When W2MoSi6 (space group C222) is calculated with RPBE (remark: doubtful: it includes the strain energy of another functional's geometry), the E_form is -0.29 eV atom⁻¹. When LuAlO3 (space group R32) is calculated with GGA-PBEsol (remark: doubtful: it includes the strain energy of another functional's geometry), the E_form is -3.17 eV atom⁻¹. We ran MACE-MPA-0 (machine-learned potential) on an ultrathin sheet of TiSTe (space group P3m1) (1 layer thick) (remark: doubtful: it includes the strain energy of another functional's geometry) and found that its E_form is -1.03 eV atom⁻¹. We ran PBE+D3(BJ) on In6Ga2Se5S3 (space group Pm) and found that its E_form is -0.54 eV atom⁻¹. We ran MACE-MPA-0 (machine-learned potential) on TiCl4 (space group C2/c) (remark: doubtful: it includes the strain energy of another functional's geometry) and found that its E_form is -1.66 eV atom⁻¹. We ran GGA-PBEsol on V12SnGeSi2 (space group Fm-3) and found that its E_form is -0.37 eV atom⁻¹. When Sr2ZrTiO6 (space group P4mm) is calculated with GGA-PBE, the E_form is -3.17 eV atom⁻¹. We ran PET-MAD-S 1.6 (machine-learned potential) on ordered Hf0.5Zr0.5 (space group P-6m2) and found that its E_form is 0.00 eV atom⁻¹. We ran GGA-PBE on CuPt-ordered Ga0.5Al0.5As (space group R3m) and found that its E_form is -0.41 eV atom⁻¹. We ran GGA-PBEsol on ordered Na0.75Li0.25H (space group Pm-3m) and found that its E_form is -0.23 eV atom⁻¹. We ran MACE-MPA-0 (machine-learned potential) on rock-salt PbSe (space group Fm-3m) and found that its E_form is -0.58 eV atom⁻¹. As measured, it has a formation enthalpy of -24.6 kcal/mol (298 K). We ran DFT-LDA on Cr5NbC6 (space group Pmmm) (remark: doubtful: it includes the strain energy of another functional's geometry) and found that its E_form is 0.01 eV atom⁻¹.